In₄Li₃Y in No. 229 by r²SCAN+rVV10 → Ep,mid/Ep,max of the three principal plasma energies 1, solar-weighted absorptance of a planar surface 31 %, plasmonic quality factor −ε1/ε2 at 300 nm 1.12
AgSb₃Sn₂ in No. 164 by r²SCAN → Ep,mid/Ep,max of the three principal plasma energies 0.91, solar-weighted absorptance of a planar surface 18 %, visible light transmittance of a film 200 nm thick 0.00 %, plasmonic quality factor −ε1/ε2 at 555 nm 1.52, reflectivity at 555 nm 82 %, reflectance difference between polarizations at 555 nm 3 points
AlReSc in No. 74 by r²SCAN → Ep,mid/Ep,max of the three principal plasma energies 0.98, solar-weighted absorptance of a planar surface 41 %, visible light transmittance of a film 200 nm thick 0.00 %, plasmonic quality factor −ε1/ε2 at 555 nm 0.01, reflectivity at 555 nm 53 %, reflectance difference between polarizations at 555 nm 8 points
La₂Rh₂Sn in No. 15 by r²SCAN → Ep,mid/Ep,max of the three principal plasma energies 0.85, solar-weighted absorptance of a planar surface 46 %, visible light transmittance of a film 10 nm thick 24 %, plasmonic quality factor −ε1/ε2 at 800 nm 0.00, reflectivity at 800 nm 55 %, reflectance difference between polarizations at 800 nm 9 points
Si₂Ta₃ in No. 127 by r²SCAN → Ep,mid/Ep,max of the three principal plasma energies 1, solar-weighted absorptance of a planar surface 42 %, visible light transmittance of a film 10 nm thick 22 %, plasmonic quality factor −ε1/ε2 at 633 nm 0.02, reflectivity at 633 nm 56 %, reflectance difference between polarizations at 633 nm 0 points
ZrAs in Fm-3m by r²SCAN → Ep,mid/Ep,max of the three principal plasma energies 1, solar-weighted absorptance of a planar surface 44 %, visible light transmittance of a film 200 nm thick 0.00 %, plasmonic quality factor −ε1/ε2 at 555 nm 0.00, reflectivity at 555 nm 39 %, reflectance difference between polarizations at 555 nm 0 points
Pt₂Si₃ in No. 194 by r²SCAN → Ep,mid/Ep,max of the three principal plasma energies 1, solar-weighted absorptance of a planar surface 43 %, visible light transmittance of a film 10 nm thick 35 %, plasmonic quality factor −ε1/ε2 at 633 nm 0.03, reflectivity at 633 nm 46 %, reflectance difference between polarizations at 633 nm 2 points
Br₂Ho₂Pt in No. 166 by r²SCAN (remark: only rough, in a semimetal) → Ep,mid/Ep,max of the three principal plasma energies 1